DFT results

Mn2Sc2O7 (space group Fd-3m) by LDA+U => spin-spiral twist rate from the generalised Bloch theorem 0 ° per nm